DFT results

With ωB97M-V/SMD//B3LYP-D4 with no outer waters, we obtain for the aqueous species Au(C2H6NO)(H2O)2²⁺ (square planar, singlet, ligand bound by 1 alcohol O and 1 amine N; ligand, in any protonation state: ethanolamine) a q_IAO(Au) of 1.45 e, an intrinsic atomic orbital charge on the ethanolamine ligand of 0.08 e, an average net charge per water ligand from IAO population analysis of 0.24 e and an IAO charge on the most positive H of 0.466 e.